amorphous oxide of Ga and Zn in the atomic ratio 1:2, Zn atom (bonded to 4 O; 3.57 Å from the defect) at an O vacancy holding one H (charge +1; as H on metal; the missing O was bonded to 3 Ga; nearest metals Ga at 1.8 Å, Ga at 1.9 Å, Ga at 2.5 Å, Zn at 3.4 Å and Zn at 3.6 Å); HSE06 on r2SCAN geometries (remark: such values missed their lab check; a learned potential made the glass; includes a lasting rearrangement of the glass); ⁶⁷Zn quadrupolar coupling constant C_Q: 26.5 MHz
amorphous In-Ga oxide (In:Ga = 1:2), O atom (bonded to 3 Ga; 1.68 Å from the defect) at an O vacancy with one H 3.4 Å away (charge +1; as H on metal; the missing O was bonded to 1 In and 3 Ga; the metals nearest to the vacant site are Ga at 1.8 Å, Ga at 2.0 Å, Ga at 2.2 Å, In at 2.7 Å and Ga at 3.3 Å); r2SCAN meta-GGA (remark: not checked against measurements; a learned potential made the glass; without the cell's charged background, about 0.2 eV higher per unit of positive charge; with the core hole its sign may differ); O 1s binding energy shift without final-state effects, relative to the O average in the defect-free film: 0.14 eV; initial-state contribution to the O 1s binding energy shift, referenced to the same atom with no defect present: -0.15 eV
gallium arsenide (F-43m), ordered alloy with Al on 1 of 8 Ga sites, cell formula Ga7AlAs8, SG F-43m, charge 0, shear plane (111), shear direction [11-2], other σ_ij = 0; r2SCAN meta-GGA; shortest interatomic distance d(Ga–As) at the highest stress for pairs that were neighbours before straining: 2.44 Å; maximum Ga–As bond length at peak stress (bonds as defined in the unstrained crystal): 2.58 Å; shortest interatomic distance d(Al–As) at the highest stress for pairs that were neighbours before straining: 2.44 Å; maximum Al–As bond length at peak stress (bonds as defined in the unstrained crystal): 2.55 Å
cyclo[C(CH2CH3)CH(O)CHCHCH]* + O* → cyclo[C(CHCH3)CH(O)CHCHCH]* + OH* on Rh(100); rev-vdW-DF2 (remark: not checked against measurements); Δ_rE for separately adsorbed species: -0.16 eV
Hf on Zr's site in amorphous Ru50Zr50, mean over sites; PBEsol on r2SCAN geometries (remark: not checked against measurements; a learned potential made the glass; only 1 site gave a value); substitutional defect formation energy (bulk Hf and bulk Zr reservoirs): -0.05 eV
MgZn3Se4 (P-43m), magnesium-site iron, alloy with an ordered atomic arrangement; r2SCAN meta-GGA; N_unpaired (q = +1): 5; N_unpaired (q = 0): 4; N_unpaired (q = -1): 3; on-site magnetic moment of Fe in the +1 charge state, integrated over the PAW sphere: 3.75 μB; on-site magnetic moment of Fe in the 0 charge state, integrated over the PAW sphere: 3.45 μB; on-site magnetic moment of Fe in the -1 charge state, integrated over the PAW sphere: 2.75 μB
amorphous oxide of In and Ga in the atomic ratio 3:1, O atom (bonded to 3 In and 1 Ga; 3.84 Å from the defect) at interstitial H (charge -1; as H on metal; nearest metals Ga at 1.7 Å, In at 2.3 Å, Ga at 2.9 Å, Ga at 3.2 Å and In at 3.3 Å); r2SCAN meta-GGA (remark: such values missed their lab check; a learned potential made the glass; usually not the lowest form at this charge); ¹⁷O NMR quadrupolar coupling parameter C_Q: -1.60 MHz; asymmetry η_Q of the quadrupole coupling tensor: 0.83
alpha-Al2O3 (R-3c), La on Al's site next to interstitial O, charge +1, spin 1/2, about C1 symmetry, nucleus: La with 11 O at 2.12 to 3.04 Å, part of the defect, 2.56 Å from the atom with the most spin; HSE06 hybrid DFT; N↑ − N↓ in the atom's Voronoi cell: -0.004 electrons; p-projected spin magnetization within the atom's PAW sphere: -0.001 electrons; d-orbital spin population in the atom's PAW sphere: -0.004 electrons
amorphous In-Ga-Zn-O (In:Ga:Zn = 2:3:1), O atom (of a hydroxyl; neighbours Zn at 2.02 Å (which has 4 O), In at 2.19 Å (6 O), In at 2.25 Å (6 O); H at 1.017 Å; 1.02 Å from the defect) at interstitial H (charge +1; as a hydroxyl; nearest metals Ga at 2.5 Å, In at 2.6 Å, Zn at 2.7 Å, In at 2.8 Å and Ga at 2.8 Å); LAK ΔSCF on r2SCAN geometries (remark: a learned potential made the glass; without the cell's charged background, about 0.2 eV higher per unit of positive charge); core-electron binding energy shift ΔCEBE of O 1s from the O mean in the defect-free film: 1.24 eV
bare β-Si3N4(0001), O atom (bonded to C; O-C 1.14 Å; one of 2 alike) of intact adsorbed dicobalt hexacarbonyl tert-butylacetylene, coverage 0.67 per nm²; HSE06 ΔSCF on r2SCAN+rVV10 geometries (remark: not checked against measurements; the surface is metastable, as it has a lower form; partly dissociated, with a bond stretched by over 18%; at best metastable, as a reacted form is lower; a bond of the surface opens; less sure, as electrons probably drifted into a level that the hole pulls down); core-level O 1s binding-energy shift (relative to O bonded to C in gaseous CCTBA): -0.35 eV
Co(0001) (clean surface), surface Co atom (bonded to 9 Co, and to C of the adsorbate; 0.1 Å above the adsorbate-free surface's top heavy atom; one of 3 alike) beside the adsorbed product of the step Mo(CO)6 → Mo(CO)5* + CO*, adsorbate coverage of 1.19 per nm²; r2SCAN+rVV10 (remark: the product may have lower forms); shortest Co-Co bond distance: 2.42 Å; longest Co–Co bond length: 2.47 Å; length of the Co-C bond to the adsorbed species: 1.97 Å
amorphous InGaZnO4 with a low mass density of 5.24 g cm⁻³, O atom (bonded to 2 In and 1 Zn; to 3 In and 1 Zn without the defect; 3.25 Å from the defect) at interstitial H (charge +1; as a hydroxyl; nearest metals Zn at 2.5 Å, In at 2.7 Å, Zn at 3.0 Å, Zn at 3.1 Å and Ga at 3.4 Å); r2SCAN meta-GGA (remark: not checked against measurements; a learned potential made the glass; includes a lasting rearrangement of the glass; without the cell's charged background, about 0.2 eV higher per unit of positive charge; with the core hole its sign may differ); O 1s binding energy shift without final-state effects, relative to the O average in the defect-free film: -0.58 eV; initial-state contribution to the O 1s binding energy shift, referenced to the same atom with no defect present: -0.10 eV
amorphous In-Zn oxide (In:Zn = 1:3), O atom (bonded to 1 In and 3 Zn; 3.62 Å from the defect) at an O vacancy holding one H (charge -1; as H on metal; the missing O was bonded to 3 In and 1 Zn; nearest metals Zn at 1.8 Å, In at 1.9 Å, Zn at 2.0 Å, In at 2.8 Å and In at 3.7 Å); r2SCAN meta-GGA (remark: not checked against measurements; a learned potential made the glass; it may ionize in a larger cell; metals trap two of the electrons, and in HSE06 such forms are almost never as stable as charge +1; includes a lasting rearrangement of the glass; without the cell's charged background, about 0.2 eV higher per unit of positive charge; with the core hole its sign may differ); O 1s binding energy shift without final-state effects, relative to the O average in the defect-free film: -0.08 eV; initial-state contribution to the O 1s binding energy shift, referenced to the same atom with no defect present: -0.05 eV
cubic boron nitride, boron-site silicon paired with boron-site silicon, most stable configuration of each charge state; r2SCAN meta-GGA (remark: not checked against measurements); (+/0) charge transition level above the VBM: 3.82 eV; pressure dependence of the (+1/0) level above E_V, d(E_T − E_V)/dP: 4 meV/GPa; pressure derivative of the (+1/0) level depth below the conduction-band minimum: 0 meV/GPa
gaseous Co(CO)2(NO)(NCMe), name: (acetonitrile)dicarbonyl(nitrosyl)cobalt; binary-encounter-Bethe (BEB) theory on G0W0 levels//ωB97X-D3(BJ) (remark: not checked against measurements; spin-contaminated); total cross section for ionization by electron impact at 8 eV: 0.119 Å²; total cross section for ionization by electron impact at 10 eV: 0.789 Å²; total cross section for ionization by electron impact at 12 eV: 1.50 Å²; total cross section for ionization by electron impact at 15 eV: 2.62 Å²; total cross section for ionization by electron impact at 20 eV: 6.13 Å²; total cross section for ionization by electron impact at 30 eV: 12.2 Å²
perovskite SrTiO3 with 2 Nd for Sr and 2 Al for Ti in 8 formula units, one quasi-random cell, stress-free, space group Amm2, pseudocubic axes a ≤ b ≤ c, single domain at 0 K and fixed strain; DFT-LDA (remark: the same calculation in r2SCAN+rVV10 missed its lab check; functionals disagree on whether it's polar; the cell is polar, so this may be a frozen ferroelectric's response; omits the quantum motion that keeps real SrTiO3 non-polar); static relative permittivity ε_r (lowest principal value): 73.3; middle eigenvalue of the static dielectric tensor: 124; largest principal zero-frequency dielectric constant: 267